First-principles data

When a surface Zr atom (bonded to 7 O, and to F of the adsorbate; 1.5 Å below the adsorbate-free surface's top heavy atom) beside intact adsorbed HF on hydroxylated m-ZrO2(-111) slab with 4.5 bridge-bonded OH per nm² of surface (adsorbate coverage of 0.75 per nm²) is calculated with r2SCAN ΔSCF on r2SCAN+rVV10 geometries (remark: its lab check passed, but had no case like this; at best metastable, as a reacted form is lower; less sure for a transition metal in a compound), the ΔE_B(Zr 3d5/2) relative to the substrate line is 0.38 eV, the initial-state Zr 3d5/2 chemical shift referenced to the substrate signal is 0.28 eV and the Zr 3d5/2 core-level shift from the substrate line (final-state part only) is 0.10 eV.